r2SCAN meta-GGA run on Cs2RbPb4CuF12 (space group C2/m), (20-1) surface (remark: about 0.4 eV less on a face of like energy; a learned potential puts a cut that couldn't be used 0.18 J/m² lower) finished: semilocal ionization energy = 4.85 eV, electron affinity (semilocal DFT) = 1.96 eV
r2SCAN+rVV10 run on (1 1 0)-oriented Ho2Sn2O7 surface (space group Fd-3m, #227) (remark: 4f levels left out) finished: semilocal ionization energy = 6.03 eV, electron affinity (semilocal DFT) = 2.43 eV
r2SCAN+rVV10 run on K3Mg2SbO6 (space group C2/m), (131) surface finished: semilocal ionization energy = 4.54 eV, electron affinity (semilocal DFT) = 0.51 eV
r2SCAN+rVV10 run on (0001)-oriented RbLaO2 surface (space group P63/mmc, #194) finished: semilocal ionization energy = 1.74 eV, electron affinity (semilocal DFT) = -2.21 eV
r2SCAN+rVV10 run on (0 0 1)-oriented GaClF2 surface (space group P-1, #2), atoms: as cut finished: semilocal ionization energy = 8.16 eV, electron affinity (semilocal DFT) = 4.52 eV
r2SCAN meta-GGA run on Sr5LaAlHf3Ge2O18 (space group C2), (100) surface, against: GaN (remark: about 1.2 eV less on a face of like energy) finished: semilocal ionization energy = 6.73 eV, electron affinity (semilocal DFT) = 1.94 eV
r2SCAN+rVV10 run on (1 0 1)-oriented KPb5ScO12 surface (space group C2/m, #12) finished: semilocal ionization energy = 6.76 eV, electron affinity (semilocal DFT) = 5.58 eV
r2SCAN+rVV10 run on (0 0 1)-oriented Cs2Li5SbTe2 surface (space group I4/mmm, #139) finished: semilocal ionization energy = 1.35 eV, electron affinity (semilocal DFT) = -0.15 eV
r2SCAN+rVV10 run on (1 1 0)-oriented quaternary Heusler TiFeCoAl surface finished: semilocal ionization energy = 4.68 eV, electron affinity (semilocal DFT) = 4.24 eV
r2SCAN+rVV10 run on (1 0 0)-oriented Rb2CuP surface (space group Cmcm, #63) finished: semilocal ionization energy = 1.27 eV, electron affinity (semilocal DFT) = -0.02 eV
r2SCAN+rVV10 run on NiFeZr8Ru7Te8 (space group F-43m), (110) surface (remark: a learned potential puts a cut that couldn't be used 0.15 J/m² lower) finished: semilocal ionization energy = 3.64 eV, electron affinity (semilocal DFT) = 3.21 eV
r2SCAN+rVV10 run on K3GaAs2 (space group Ibam), (100) surface finished: semilocal ionization energy = 2.43 eV, electron affinity (semilocal DFT) = 1.32 eV
r2SCAN meta-GGA run on (0 0 1)-oriented Cs2Li2SeS surface (space group P4/nmm, #129) finished: semilocal ionization energy = 2.24 eV, electron affinity (semilocal DFT) = -0.64 eV
r2SCAN+rVV10 run on Na3LiPt4As4S8 (space group P1), (001) surface, against: InP finished: semilocal ionization energy = 4.93 eV, electron affinity (semilocal DFT) = 3.13 eV
r2SCAN meta-GGA run on (0 1 1)-oriented Cs2LaTh5O11N surface (space group Pm, #6) (remark: a learned potential puts a cut that couldn't be used 0.59 J/m² lower) finished: semilocal ionization energy = 3.53 eV, electron affinity (semilocal DFT) = 1.16 eV
r2SCAN meta-GGA run on gasparite-(La) (LaAsO4), (0 1 0)-oriented surface finished: semilocal ionization energy = 7.56 eV, electron affinity (semilocal DFT) = 2.42 eV
r2SCAN+rVV10 run on (0001)-oriented Na2SrBi3ReO13 surface (space group P-3, #147), atoms: as cut finished: semilocal ionization energy = 8.99 eV, electron affinity (semilocal DFT) = 7.28 eV
r2SCAN+rVV10 run on (1 0 0)-oriented CdSiN2 surface (space group Pna21, #33), against: water finished: semilocal ionization energy = 5.62 eV, electron affinity (semilocal DFT) = 3.49 eV
r2SCAN+rVV10 run on GeSiS3 (space group P-1), (001) surface finished: semilocal ionization energy = 5.13 eV, electron affinity (semilocal DFT) = 3.55 eV
r2SCAN meta-GGA run on Mg2ScO2(BO3) (space group Pbam, #55), (2 0 1)-oriented surface finished: semilocal ionization energy = 6.33 eV, electron affinity (semilocal DFT) = 1.06 eV
r2SCAN meta-GGA run on (0 1 0)-oriented Ac2S3 surface (space group Pnma, #62), atoms: as cut finished: semilocal ionization energy = 4.41 eV, electron affinity (semilocal DFT) = 2.73 eV
r2SCAN+rVV10 run on (1 1 0)-oriented LiTlZn2O4 surface (space group Pmn21, #31) finished: semilocal ionization energy = 6.29 eV, electron affinity (semilocal DFT) = 5.54 eV
r2SCAN+rVV10 run on Cs8TaNbAs2S6 (space group P1), (10-1) surface (remark: about 0.4 eV more on a face of like energy) finished: semilocal ionization energy = 2.96 eV, electron affinity (semilocal DFT) = 0.91 eV
r2SCAN+rVV10 run on (0 1 0)-oriented BiGaHf2Ti4O16 surface (space group P2/c, #13) finished: semilocal ionization energy = 8.34 eV, electron affinity (semilocal DFT) = 6.23 eV
r2SCAN+rVV10 run on SmRhO3 (space group P21/m), (10-1) surface, against: water (remark: 4f levels left out) finished: semilocal ionization energy = 3.06 eV, electron affinity (semilocal DFT) = 2.02 eV
r2SCAN+rVV10 run on (1 0 -1)-oriented Cs6Sb2Se7 surface (space group P21/m, #11) (remark: about 0.6 eV less on a face of like energy) finished: semilocal ionization energy = 4.37 eV, electron affinity (semilocal DFT) = 2.76 eV
r2SCAN+rVV10 run on W2PO8F (space group C2), (100) surface finished: semilocal ionization energy = 8.59 eV, electron affinity (semilocal DFT) = 6.72 eV
r2SCAN+rVV10 run on (0 0 1)-oriented BaMo2O5F4 surface (space group P21, #4) finished: semilocal ionization energy = 8.46 eV, electron affinity (semilocal DFT) = 5.75 eV
r2SCAN+rVV10 run on (1 0 0)-oriented Ba3SiO surface (space group Pnma, #62) finished: semilocal ionization energy = 1.78 eV, electron affinity (semilocal DFT) = 1.36 eV
r2SCAN+rVV10 run on BiCdSbO6 (space group P312), (0001) surface finished: semilocal ionization energy = 7.84 eV, electron affinity (semilocal DFT) = 6.68 eV
r2SCAN+rVV10 run on (1 0 0)-oriented PbZn(BO3)2 surface (space group P21/c, #14) finished: semilocal ionization energy = 7.53 eV, electron affinity (semilocal DFT) = 6.17 eV
r2SCAN+rVV10 run on (0 0 1)-oriented BeCrV2B2O12 surface (space group C2, #5) (remark: from the mean of two faces 0.6 eV apart) finished: semilocal ionization energy = 8.81 eV, electron affinity (semilocal DFT) = 6.56 eV